{"compound": "tetragonal strontium titanate", "space_group": "No. 140", "system": "Co_Ti, charge 0, spin 1/2, about C1 symmetry, nucleus: O with 1 Ti at 1.93 Å, 1 Co at 1.94 Å and 4 Sr at 2.66 to 2.78 Å, 1.94 Å from the atom with the most spin", "method": "r2SCAN on HSE06 geometries", "remark": "some of the distortion may be the host's own; in a test radical the isotropic part was over 25% off the all-electron value", "isotropic ¹⁷O hyperfine constant A_iso [MHz]": -3.30, "anisotropic ¹⁷O hyperfine coupling constant b (A∥ = a + 2b) [MHz]": -4.71}